First-principles data

| compound | system | functional | remark | result |
|---|---|---|---|---|
| phosphosilicate glass with one P to eight Si (modelled as Si32P4O74) | reaction P-O + HF → P-F + H-O of one molecule with one P-O bond, at one 1.58 Å bond picked for a low transition state, with the attacked P bonded to 4 O, and the leaving O to 2 P at an angle of 132° to the bond, with the molecule beside it, before it reacts | r2SCAN+rVV10 | the glass is a bond-switching model; other bonds change too; the molecule is no longer intact at the start | Bader charge of the attacked P 3.80 e; Bader charge of the leaving O -1.53 e; Bader charge of the molecule's F -0.82 e; Bader charge of the transferred H 0.69 e |
| BF3 over a complete fcc-hollow H adlayer on Ru(0001) | molecular adsorption, coverage 0.99 nm⁻² | r2SCAN+rVV10 | - | deformation energy of the surface 0.00 eV; deformation energy of the adsorbate 0.00 eV; interaction energy of the deformed adsorbate and surface -0.26 eV; nonlocal dispersion term of the adsorption energy -0.18 eV; zero-point energy change on adsorption 0.01 eV; highest harmonic wavenumber of the adsorbate 1443 cm-1 |
| Al(CH3CH(CH2)CH3)Br2(ads) on Al3Ta(110) with outermost Al layer | - | rev-vdW-DF2 | this method missed its lab check on binding energies | harmonic free energy of adsorption at 10 Pa (200 °C) -0.80 eV; harmonic free energy of adsorption at 10 Pa (300 °C) -0.51 eV; harmonic free energy of adsorption at 10 Pa (400 °C) -0.23 eV |
| the gas-phase ligand exchange SiCl(CH3)3 + Zn(C2H5)2 → SiCl(CH2CH3)(CH3)2 + Zn(C2H5)(CH3) | - | PW6B95-D3(BJ) on a saddle from the learned potential OrbMol-v2 | not checked against measurements; DFT didn't confirm this saddle | transition-state electronic energy relative to the separated reactants (singlet path) 151.6 kJ/mol |